{"compound": "the reaction Al(CH3)3* → Al(CH3)2* + CH3* on Mo(110) precovered with 2.9 (CH3)3CN per nm²", "system": "1.75 nm² cell", "method": "harmonic transition-state theory on optB88-vdW//rev-vdW-DF2", "remark": "the same calculation in rev-vdW-DF2 missed its lab check on clean surfaces' barriers; any barrier to entering the layer is left out; may be too fast, as any rise to the separated fragments isn't counted", "decadic logarithm of the reactive sticking coefficient at 300 °C in the absence of blocking by the layer": -2.8}
{"compound": "HCHO* → HCO* + H* on Ru(0001) precovered with 1.3 dmpd nm⁻²", "system": "1.59 nm² cell, dmpd: 2,4-dimethylpentadienyl", "method": "harmonic transition-state theory on optB88-vdW//rev-vdW-DF2", "remark": "the same calculation in rev-vdW-DF2 missed its lab check on clean surfaces' barriers; any barrier to entering the layer is left out", "decadic logarithm of the reactive sticking coefficient at 300 °C in the absence of blocking by the layer": 0.0}
{"compound": "Ir(CH2CHCH2)3* dissociation to Ir(CH2CHCH2)2* + CH2CHCH2* on CH2CHCH2-precovered Ir(111) (1.9 CH2CHCH2 nm⁻²)", "system": "1.61 nm² cell", "method": "harmonic transition-state theory on rev-vdW-DF2", "remark": "this method missed its lab check on clean surfaces' barriers; any barrier to entering the layer is left out; may be too fast, as any rise to the separated fragments isn't counted", "decadic logarithm of the reactive sticking coefficient at 300 °C in the absence of blocking by the layer": -1.2}